HSE predicts that SiGe7 in P-4m2 (at 4 GPa) (remark: without LO-TO splitting) has a top zone-centre optical mode of 423 cm-1.
GGA-PBEsol gives CsTaN₂ in No. 122 a wavenumber of the lowest-lying optical phonon at the Brillouin zone centre (negative if imaginary) of 18.63 cm-1.
WC gives Cs₂NaAuO in No. 123 (remark: doubtful) a CBM effective mass of 0.29 mₑ.
HISS gives Ta6NiPt in Pm-3 a bulk modulus K of 239 GPa.
HSE gives Ba₁₀CaLa in No. 139 (remark: doubtful: it relaxed to a cell whose proportions differ from the given one's by over 8%) an E_f of 0.05 eV/atom.
HSE gives BeAg2TiS4 in I-42m (-3% uniaxial strain along [100], other dimensions held) a wavenumber of the lowest-lying optical phonon at the Brillouin zone centre (negative if imaginary) of 49.80 cm-1.
r2SCAN+SOC predicts that Pb₂HgSSe₂ in No. 156 has a V/N of 34.3 Å^3/atom.
r²SCAN gives Cu₂HgGeTe₂SSe in No. 8 a mean density of states in a window of roughly ±0.2 eV centred on EF of 0.062 states/eV per atom.
PET-MAD-S 1.6 (machine-learned potential) predicts that Ta5Nb3Pt2 in Amm2 has a transverse wave speed cT in a polycrystalline solid of 1.923 km/s and a Debye temperature (elastic) of 248.2 K.
r2SCAN+D3(BJ) predicts that GaAl₂B₂N₅ in No. 8 has a direction-averaged optical dielectric constant of 4.764 and a directionally averaged long-wavelength refractive index of 2.183.
AM05 predicts that Ta₂V₂CN₃ in No. 25 (remark: doubtful: the average over energy may be far from the value at the Fermi level itself, and can even change the other way) has a mean density of states in a window of roughly ±0.2 eV centred on EF of 0.452 states/eV per atom.
HSE gives Ti₃Mn in No. 71 a wavenumber of the lowest-lying optical phonon at the Brillouin zone centre (negative if imaginary) of 84.88 cm-1.